{"formula": "monoclinic Ga2O3", "case": "lithium-fluorine pair (Li_Ga–F_O), charge 0, spin 1/2, on the Ga site with 4 O at a mean 1.84 Å and the O site with 3 Ga at a mean 1.91 Å, about C1 symmetry, nucleus: Ga with 4 O at 1.82 to 1.89 Å, 1.89 Å from the atom with the most spin", "xc": "HSE06", "remark": "the sign means little, as η is near 1", "nuclear quadrupole coupling constant (NQCC) of gallium-69 [MHz]": -23.9, "quadrupolar asymmetry parameter η_Q": 0.90}
{"formula": "GaN", "case": "beryllium-arsenic pair (Be_Ga–As_N), charge 0, spin 1/2, about Cs symmetry, nucleus: Ga with 3 N at 1.92 to 1.93 Å and 1 As at 2.30 Å, 2.3 Å from the atom with the most spin", "xc": "r²SCAN on HSE06 geometries", "nuclear quadrupole coupling constant (NQCC) of gallium-69 [MHz]": 13.1, "spin density integrated over the atom's Voronoi cell [electrons]": 0.013}
{"formula": "InGaZnO4", "sg": "P2/m", "case": "Mn on Ga's site, Ga and Zn ordered in rows, charge -1, spin 5/2, about Cs symmetry, nucleus: Ga with 5 O at 1.84 to 2.22 Å, 3.33 Å from the atom with the most spin, mean of 2 alike", "xc": "DD-PBE0 on HSE06 geometries", "remark": "the sign means little, as η is near 1", "nuclear quadrupole coupling constant (NQCC) of gallium-69 [MHz]": 17.5}